First-principles data

r2SCAN meta-GGA predicts that InSc2Zn (space group Cmcm, No. 63) has an atomic volume of 20 A^3/atom. HSE06 hybrid DFT predicts that Sn2Zr (space group Fddd, No. 70) has a calculated VBM–CBM gap of 0.0 eV. DFT (PBEsol) predicts that AgGa3Sr2 (space group Pmm2, No. 25) has a lowest zone-center optical phonon frequency (negative if imaginary) of 78.25 cm-1. r2SCAN meta-GGA predicts that CdGe4Te5 (space group I4/mmm, No. 139) (in the CdSn4Te5 lattice) has a mean nearest-neighbour (NN) spacing of 2.899 Å and a ⟨d⟩ from the Ge site to its 6 NNs of 3.155 Å. r2SCAN meta-GGA gives TaCr2 (space group Fd-3m) (+2% uniaxial strain along [111], other dimensions held) a D(E) averaged from about 0.2 eV below to about 0.2 eV above EF of 0.866 states/eV per atom, an energy difference ΔE with respect to the unstrained lattice of 6.388 meV atom⁻¹ and a tension-positive uniaxial stress of 7.384 GPa. SCAN+rVV10 predicts that ScGa3O6 (space group P-6m2) has a calculated VBM–CBM gap of 2.7 eV. HSE06 hybrid DFT predicts that BaMnOS (space group P2_1/m, No. 11) (remark: doubtful: two programs disagree under PBEsol) has a largest local spin magnetic moment μ_spin of 4.048 μB. r2SCAN-L gives Ba4SSe3 (space group Cmmm, No. 65) a calculated VBM–CBM gap of 2.3 eV. PBEsol on HSE06 bands+SOC gives GaInMgO4 (space group R3m, No. 160) an electron mobility (directional average, 300 K) of 254.5 cm²/Vs, a basal-plane component of the electron mobility tensor at room temperature of 276.0 cm²/Vs, a mobility of electrons parallel to the c axis at room temperature of 211.6 cm²/Vs, an average electron mobility μe parallel to the strain plane at room temperature of 276.0 cm²/Vs and an electron drift mobility at room temperature, perpendicular to the strain plane of 211.6 cm²/Vs. r2SCAN meta-GGA predicts that iridium(VI) oxide (space group R-3c, No. 167) has a D(E) averaged from about 0.4 eV below to about 0.4 eV above EF of 0.531 states/eV per atom. DFT (PBEsol) gives CCrN2Nb2 (space group Pm, No. 6) a D(E) averaged from about 0.4 eV below to about 0.4 eV above EF of 0.373 states/eV per atom and a highest zone-center phonon frequency of the computed cell of 711.5 cm-1. mBEEF gives HfRe4Zr (space group F-43m, No. 216) a D(E) averaged from about 0.2 eV below to about 0.2 eV above EF of 1.030 states/eV per atom. r2SCAN meta-GGA predicts that As2In5NP2 (space group R3m, No. 160) (-2.4% equibiaxial strain in (0001)) has an energy difference ΔE with respect to the unstrained lattice of 12.59 meV atom⁻¹ and a direction-averaged in-plane stress σip (positive for tension) of -3.516 GPa. MACE-MPA-0+D3(BJ) (machine-learned potential) predicts that Al2S3 (space group C2/m) (-3% biaxial strain in the (001) plane) (remark: without LO-TO splitting) has a maximum zone-center phonon frequency (no LO-TO splitting) of 557 cm-1. HSE06 hybrid DFT predicts that Al2Cd2O5 (space group Ima2, No. 46) has an electron effective mass m* of 0.29 m_e. PET-OMAD-S (machine-learned potential) gives Mg5STe4 (space group Imm2) an atomic volume of 31 A^3/atom. PET-OMat-S (machine-learned potential) gives Mo2NiRu (space group I4/mmm, No. 139) a bulk modulus K of 254 GPa. DFT (PBEsol) gives La2NSc2Si2 (space group I4/mmm, No. 139) an atomic volume of 21 A^3/atom. r2SCAN meta-GGA gives H2RbSn (space group C2, No. 5) a lowest zone-center optical phonon frequency (negative if imaginary) of 44.40 cm-1, a mean clamped-ion dielectric constant of 3.545 and a mean long-wavelength refractive index of 1.883. PET-OMat-S (machine-learned potential) predicts that ZnAlAsSe (space group R3m) has an elastic tensor component C44 of 30.73 GPa, a νH of 0.260, a longitudinal wave velocity of the polycrystalline aggregate of 4.939 km s⁻¹, a polycrystalline shear wave velocity of 2.813 km s⁻¹ and a θD from the mean sound velocity of 324.7 K. r2SCAN meta-GGA gives Na2NiO2 (space group R-3m) a lowest zone-center optical phonon frequency (negative if imaginary) of 58.66 cm-1. PET-OMat-S+D3(BJ) (machine-learned potential) predicts that sulphur (space group P3_221, No. 154) (uniaxial [0001] strain of +1.5%, laterally clamped) (remark: doubtful: it relaxed to a cell whose proportions differ from the given one's by over 8%) has an energy difference ΔE with respect to the unstrained lattice of 2.081 meV atom⁻¹ and a tension-positive uniaxial stress of 1.872 GPa. r2SCAN meta-GGA gives R-Nb2O5 (space group C2/m) (+2% uniaxial strain along [010]) a static dielectric constant of 26. Experiment gives unstrained Nb2O5 (amorphous) a static permittivity of 41.4 (ac value). RS-DDH predicts that BiCaFeHfO6 (space group R3, No. 146) (remark: not the ground state) has a largest local spin magnetic moment μ_spin of 4.088 μB.